Simulation summary

Within r²SCAN, slip by 1/2[1-11] on (110) in RhAl [Pm-3m] (under 3% tensile strain along the plane's normal, counting the work against that constant stress) (remark: not checked against measurements; the energy rises all the way to the end) is found to have a γ_us (normal relaxation only) of 979 mJ/m² and a fractional slip displacement at the energy maximum, relaxed only along the plane normal of 1.

Slip by 1/3[1-100] on (0001) in SiC [P6_3mc] (in the glide set) was studied in LDA on r2SCAN geometries (remark: not checked against measurements), where its γ_us (normal relaxation only) equals 3083 mJ/m² and its generalized stacking fault energy (GSFE) at the end of the slip path, relaxed only normal to the fault plane equals -39.6 mJ/m².

Within LDA on r2SCAN geometries, slip by 1/2[1-10] on (111) in Si [Fd-3m] (in the shuffle set, with 10×10²⁰ free electrons per cm³) (remark: not checked against measurements) is found to have a γ_us (normal relaxation only) of 1339 mJ/m².

Slip by 1/3[-1-123] on (11-22) in BeO [P6_3mc] (between atomic planes 0.86 Å apart) was studied in r²SCAN (remark: not checked against measurements), where its γ_us (normal relaxation only) equals 3324 mJ/m², its fractional slip displacement at the energy maximum, relaxed only along the plane normal equals 0.71 and its τ_max (relaxed only along the normal) equals 43.74 GPa.